Computed values

r2SCAN gives Pb$_2$EuSbO$_6$ (space group R-3) a net magnetic moment μ of 0.60 μ_B/atom.
r2SCAN gives ScTi$_2$Fe$_3$ (space group P4/mmm) a net magnetic moment μ of 0.46 μ_B/atom.